B1 calcium monotelluride (+2% uniaxial strain along [001], other dimensions held) was studied in r2SCAN (remark: without LO-TO splitting), where its top zone-centre optical mode equals 160 1/cm.
Within PBEsol, InLiO (P4/mmm) (remark: without LO-TO splitting) is found to have a top zone-centre optical mode of 369 1/cm.
SnF2 (P41212) (+2% biaxial strain in the (110) plane) was studied in PBE (remark: without LO-TO splitting), where its top zone-centre optical mode equals 420 1/cm.
Within PET-OMAD-S (machine-learned potential), AlIn2YN4 (Pm, monoclinic) (remark: without LO-TO splitting) is found to have a top zone-centre optical mode of 683 1/cm.